DFT results

In the lab, NaC (tetragonal, I41/acd) shows a density of 1.575 g/cm³. r²SCAN gives disodium acetylide (space group No. 187) a density of 2.216 g/cc, a ⟨d$_{NN}$⟩ of 2.550 Å, a unit cell dimension a of 2.756 Å, a cell length c of 3.985 Å and a smallest separation between any sodium atom and another atom of 2.550 Å.
r²SCAN gives HfAu$_5$ (space group No. 65) a density of 17.84 g/cc, a ⟨d$_{NN}$⟩ of 2.838 Å, a unit cell dimension a of 4.401 Å, a lattice parameter b of 12.08 Å, a cell length c of 4.074 Å and an average distance from the Au site to its 12 nearest neighbors of 2.952 Å.
GGA-PBEsol gives CrCuPd$_6$ (space group No. 123) (remark: not the ground state) a density of 11.21 g/cc, a ⟨d$_{NN}$⟩ of 2.698 Å, a unit cell dimension a of 5.417 Å, a cell length c of 3.806 Å and an average distance from the Cu site to its 12 nearest neighbors of 2.706 Å.
r²SCAN+D3(BJ) gives CdSn$_3$Zn$_2$O$_6$ (space group No. 35) a density of 5.690 g/cc, a ⟨d$_{NN}$⟩ of 2.068 Å, a unit cell dimension a of 5.453 Å, a lattice parameter b of 16.47 Å, a cell length c of 4.517 Å and an average distance from the Cd site to its 4 nearest neighbors of 2.241 Å.
r²SCAN gives NaPbMnH$_6$ (space group No. 216) a density of 5.020 g/cc, a ⟨d$_{NN}$⟩ of 1.847 Å, a unit cell dimension a of 7.277 Å and an average distance from the Mn site to its 6 nearest neighbors of 1.638 Å.
HSE predicts that Cs$_2$Ca$_2$H$_2$Cl$_3$F (space group No. 67) has a density of 3.017 g/cc, a ⟨d$_{NN}$⟩ of 2.662 Å, a unit cell dimension a of 10.40 Å, a lattice parameter b of 11.09 Å and a cell length c of 9.029 Å.
r²SCAN gives SrLa$_2$Zn$_3$Ag$_3$ (space group No. 189) a density of 6.642 g/cc, a ⟨d$_{NN}$⟩ of 2.880 Å, a unit cell dimension a of 8.008 Å, a cell length c of 3.985 Å and an average distance from the Zn site to its 3 nearest neighbors of 2.669 Å.
rev-vdW-DF2 predicts that Cu$_2$CrSe$_4$ (space group No. 39) has a density of 5.539 g/cc, a ⟨d$_{NN}$⟩ of 2.320 Å, a unit cell dimension a of 7.514 Å, a lattice parameter b of 7.243 Å and a cell length c of 10.91 Å.